Computed values

Formula	System	Functional	Remark	Change in adsorption energy relative to the clean surface (positive = weaker binding) [eV]
SiH₃Cl* on Co/Si-terminated CoSi(100) with Si* preadsorbed at 13.7 nm⁻²	A = 1.17 nm²	rev-vdW-DF2	this method missed its lab check on clean surfaces; it may split as it lands; it binds differently on the clean surface	1.21
WCl6 adsorbed on Si-terminated tetragonal WSi2(112) precovered with 7.2 H per nm²	1.24 nm² cell	RPBE//rev-vdW-DF2	the same calculation in rev-vdW-DF2 missed its lab check on clean surfaces; the layer rearranges into a higher form than its reference, and a lower one may exist; a ligand has nearly left the adsorbed molecule; an adsorbed state may be short-lived	0.63